Calculated properties

rhombohedral RbBrF<sub>6</sub>(11-20) surface [R-3m], 7.8 Å film; HSE06 hybrid DFT; computed energy gap 5.39 eV